Simulation summary

* a C vacancy near the interface of SiO2 on the polar faces of 4H-SiC, 1.3 Å into the 4H-SiC from interface 1, the Si face, (0001), of 4H-SiC against SiO2, at a site bonded to 4 Si: TASK (remark: one site in one model; the defect moves or rebonds away from this site; the same calculation in HSE06 missed its lab check) Fermi level above the 4H-SiC VBM at which charge states +2 and +1 have equal formation energy 1.28 eV
* Bi on S's site in free-standing monolayer 1T-HfS2: HSE06 (remark: a further charge may be stable) thermodynamically stable charge state with the Fermi level at mid-gap 1 e, maximum stable defect charge q_max 2 e, minimum stable defect charge q_min -1 e
* clean W(110), C atom (in C2H6Al; bonded to 3 H and Al) of the adsorbed product of the step AlMe3 → AlMe2* + Me*, adsorbate coverage of 0.88 per nm²: RPBE ΔSCF on r2SCAN+rVV10 geometries (remark: not checked against measurements; the product may have lower forms) C 1s binding energy shift relative to C bonded to 3 H and Al in gas-phase trimethylaluminum, with the work function of the adsorbate-free surface added -1.40 eV
* Sb substituting for one Nb atom at a depth of 1.2 Å in Si-terminated NbSi2(10-12), Sb moves off-site on relaxation: rev-vdW-DF2 vertical position of Sb above the clean surface's outermost atoms 0.15 Å, off-site displacement of Sb 1.47 Å, minimum Sb–Si interatomic distance 2.76 Å, minimum Sb–Nb interatomic distance 3.13 Å, net charge on antimony (Bader partitioning) 0.01 e, maximum displacement of the host atoms 1.04 Å
* amorphous Al2O3 surface bearing 7.2 OH groups per nm², reaction Mo(CO)6 → Mo(CO)5* + CO at a full inhibitor layer of butylamine (bound by BuNH2 + OH* → C4H10N* + H2O; 3.6 per nm²), less one molecule per cell,, A = 1.11 nm² per cell: r2SCAN+rVV10 (remark: not checked against measurements; an unconfirmed saddle; one patch of a glass that a learned potential made; the slab has a lower form) saddle-point energy relative to the isolated reactants 0.43 eV, activation energy from the adsorbed state 1.10 eV
* hcp Ru(0001) / Al2Mo-terminated R-3c Al5Mo(0001) junction, from bottom to top, 3:1 cell coincidence, strain no more than 2.3%, close-packed rows aligned: PBEsol + Landauer transport (remark: the same calculation in r2SCAN missed its lab check on sharp joins of pure metals; an idealized interface; may not be converged) RA product 8.02 fΩ m², R̄ (incident from bottom Ru) 93.7 %, mean reflection probability, electrons incident from upper Al5Mo 72.3 %, G/A (Landauer) 0.1035 ×10¹⁵ S/m²
* OH-terminated α-cristobalite SiO2(101) bearing 4.9 single Si–OH groups per square nanometer, C atom (in a molecule with no bond to the surface; bonded to 3 H and N; one of 2 alike) of intact adsorbed HNMe2, adsorbate coverage of 0.61 per nm²: r2SCAN+rVV10 shortest C–H bond 1.09 Å, longest C–H bond length 1.10 Å, carbon–nitrogen bond length 1.46 Å, Δz above the uppermost heavy atom of the adsorbate-free surface 1.4 Å
* gaseous ZrCl(OEt), name: chloro(ethoxo)zirconium: B2GP-PLYP-D3(BJ)//ωB97X-D3(BJ) (remark: the singlet is spin-contaminated, so the true gap may differ much; a ground state's spin is unsure) E(singlet) − E(triplet) 0.10 eV